Calculated properties

Q: What does r2SCAN+rVV10 give for the reaction Hf(NMe2)4 → C8H23HfN4* + H* (by C-H scission; Hf(NMe2)4 = tetrakis(dimethylamido)hafnium) at a full inhibitor layer of benzenethiol (bound by PhSH → C6H5S* + ½ H2; 1.9 per nm²) on bare Ru(0001) (1.57 nm² cell) (remark: the inhibitors move aside, over an unknown barrier)?
A: The transition-state Bader charge of the reacting Ru atom is 0.02 e, the transition-state Bader charge of the reacting C atom is 0.71 e and the transition-state Bader charge of the reacting H atom is -0.24 e.